* Si(110), with one H on each top Si atom, reaction Si-H* + AlMe3 → Si-AlMe2* + CH4 (ligand exchange on a hydrogen-ended surface), 1.25 nm² cell: r²SCAN+rVV10 final-state Al–Si bond length (new bond) 2.47 Å